Simulation summary

Formula  Symmetry  System  Method  Remark  Isotropic hyperfine coupling constant of ⁶⁷Zn [MHz]  Zn-67 anisotropic HFCC A_dip (A∥ = A_iso + 2A_dip) [MHz]
wurtzite ZnO  -  defect pair of a nitrogen-for-oxygen substitution and a silver-for-zinc substitution, charge 0, spin 1, about C1 symmetry, nucleus: Zn with 3 O at 1.95 to 1.98 Å and 1 N at 1.98 Å, 1.98 Å from the atom with the most spin  r2SCAN on HSE06 geometries  the ground state is unsure; the isotropic part lacks core polarization  -12.8  2.14
monoclinic InGaZnO₄  P2/m  defect pair of a tungsten-for-indium substitution and a magnesium-for-zinc substitution, Ga and Zn ordered in rows, charge +2, spin 1/2, on the In site with 6 O at a mean 2.19 Å, about C1 symmetry, nucleus: Zn with 4 O at 1.96 to 2.06 Å, 3.57 Å from the atom with the most spin  DD-PBE0 on HSE06 geometries  sensitive to the k-mesh; the isotropic part lacks core polarization  4.26  0.28